DFT results

HSE06 on r²SCAN geometries gives an O atom (bonded to 1 In, 1 Ga and 1 Zn at 1.89 to 2.14 Å) in a-InGaZnO4 at a low density of 5.53 g/cm³ (quenched structure 7, no defects) (remark: such values missed their lab check; a learned potential made the glass) a ¹⁷O quadrupole coupling constant (C_Q) of 4.68 MHz.